Computed values

Formula, Case, Functional, Remark, Result
"Ge(100)-(2×1), with one OH and one H on each dimer, and every OH on the same side of the row", "C atom (in C2H6In; bonded to 3 H and In; one of 2 alike) of the adsorbed product of the step O-H* + InMe3 → O-InMe2* + CH4, coverage 0.78 per nm²", PBEsol ΔSCF on r2SCAN+rVV10 geometries, "its lab check passed, but had no case like this; the product may have lower forms", "C 1s binding energy (referenced to the vacuum level of the adsorbate-free surface, calibrated to one measured line) 288.49 eV"
"amorphous Si2N2O with 1.7 NH2, 3.4 OH and 3.4 NH per nm²", "C atom (bonded to 3 F and C; one of 2 alike) of intact adsorbed hexafluoroacetylacetone (enol), coverage 0.85 per nm²", PBEsol ΔSCF on r2SCAN+rVV10 geometries, "its lab check passed, but had no case like this; one small patch, and a learned potential made the glass; the surface is metastable, as it has a lower form; at best metastable, as a reacted form is lower", "C 1s binding energy (referenced to the vacuum level of the adsorbate-free surface, calibrated to one measured line) 297.09 eV"
bare Ti(0001), "C atom (in C5HF4O2; bonded to H and 2 C, and to 2 Ti of the surface) of reacted hexafluoroacetylacetone (enol) (split into C5HF4O2 (on Ti), 2 × F (on Ti) and H (on Ti)), coverage 0.84 per nm²", RPBE ΔSCF on r2SCAN+rVV10 geometries, "its lab check passed, but had no case like this; other products may be lower", "E_B(C 1s) (E_F = 0, calibrated to one experimental line) 284.66 eV"
clean Cu(111) surface, "C atom (in C4H12N2Ti; bonded to 3 H and N; C-N 1.44 Å; one of 3 alike) of the adsorbed product of the step Ti(NMe2)3* → Ti(NMe2)2* + NMe2* (earlier: Ti(NMe2)4 dissociates at its bond to NMe2), coverage 1.14 × 10¹⁴ cm⁻²", r2SCAN ΔSCF on r2SCAN+rVV10 geometries, "its lab check passed, but had no case like this; the product may have lower forms", "E_B(C 1s) (E_F = 0, calibrated to one experimental line) 285.78 eV"
clean W(110) surface, "C atom (bonded to 3 H and Ga, and to W of the surface; one of 2 alike) of intact adsorbed GaMe3, coverage 0.88 × 10¹⁴ cm⁻²", PBEsol ΔSCF on r2SCAN+rVV10 geometries, "its lab check passed, but had no case like this; at best metastable, as a reacted form is lower", "E_B(C 1s) (E_F = 0, calibrated to one experimental line) 283.50 eV"
clean monoclinic ZrO₂(-111) surface, "C atom (bonded to 2 O and C, and to O of the surface) of intact adsorbed EtCOOH, coverage 0.75 × 10¹⁴ cm⁻²", r2SCAN ΔSCF on r2SCAN+rVV10 geometries, "its lab check passed, but had no case like this; at best metastable, as a reacted form is lower; a bond of the surface opens", "C 1s binding energy (referenced to the vacuum level of the adsorbate-free surface, calibrated to one measured line) 294.07 eV"
clean Al(111) surface, "C atom (bonded to 3 H and N; one of 4 alike) of intact adsorbed Hf(NEtMe)4, coverage 0.69 × 10¹⁴ cm⁻²", RPBE ΔSCF on r2SCAN+rVV10 geometries, "its lab check passed, but had no case like this", "E_B(C 1s) (E_F = 0, calibrated to one experimental line) 285.75 eV"
fluorinated monoclinic HfO₂(-111) surface (18.3 F/nm²), "C atom (bonded to 3 H, and to Hf of the surface) of intact adsorbed AlMe3, coverage 0.76 × 10¹⁴ cm⁻²", HSE06 ΔSCF on r2SCAN+rVV10 geometries, "its lab check passed, but had no case like this; the surface is metastable, as it has a lower form; partly dissociated, with a bond stretched by over 18%; at best metastable, as a reacted form is lower; a bond of the surface opens", "C 1s binding energy (referenced to the vacuum level of the adsorbate-free surface, calibrated to one measured line) 290.25 eV"